Simulation summary

formula, space group, system, theory, result
TiAl, P2/m, shear strain of +3% between the [001] and [010] directions, PET-MAD-S 1.6 (machine-learned potential), energy relative to the unstrained cell 3.464 meV/atom; shear stress 2.280 GPa
HfZrCl8, P2, +1.5% biaxial strain in the (001) plane, PET-OMAD-S+D3(BJ) (machine-learned potential), "energy relative to the unstrained cell 1.312 meV/atom; mean in-plane stress, positive in tension 0.512 GPa"
ordered Cd0.5Zn0.5Se0.5Te0.5, P3m1, +2.4% [11-20] uniaxial strain, r2SCAN, "energy relative to the unstrained cell 1.927 meV/atom; uniaxial stress, positive in tension 1.063 GPa"
MoTe2, -, "ultrathin sheet, biaxial strain ε_∥ = -1%", r2SCAN, "energy relative to the unstrained cell 2.865 meV/atom; mean in-plane stress, positive in tension -1.130 N/m"
GeBi2Te4, -, "sheet, +2% biaxial strain in its plane", r2SCAN+SOC, "energy relative to the unstrained cell 5.795 meV/atom; mean in-plane stress, positive in tension 1.923 N/m"
Fe3PtNi8, Pmmm, -1.5% biaxial strain in the (001) plane, MACE-MPA-0 (machine-learned potential), "energy relative to the unstrained cell 5.190 meV/atom; mean in-plane stress, positive in tension -4.946 GPa"
ordered Ge1.5Si1.5N4, Pm, +0.8% equibiaxial strain in (010), PET-MAD-S 1.6 (machine-learned potential), "energy relative to the unstrained cell 2.156 meV/atom; mean in-plane stress, positive in tension 3.797 GPa"
ordered PbS0.25Se0.25Te0.5, Pmm2, "+1.6% biaxial strain parallel to (001), zero out-of-plane strain", GFN1-xTB (tight binding), "energy relative to the unstrained cell 8.188 meV/atom; mean in-plane stress, positive in tension 2.948 GPa"